α-Ga$_2$O$_3$, (0001)-oriented surface, 4.5 Å slab / HSE06@PBE / calculated E$_g$^dir 4.145 eV [experimental value: bulk Ga2O3 (corundum, R-3c): smallest direct gap 5.32 eV]
ScInO$_3$ (R3c), (11$\bar{2}$0)-oriented surface, 10.8 Å slab / BLYP / calculated E$_g$^dir 2.150 eV